- MnPRh in P-62m, As_P center (next to 3 Mn and 6 Rh), 1 in 9: DFT-r2SCAN ΔE_sub 0.78 eV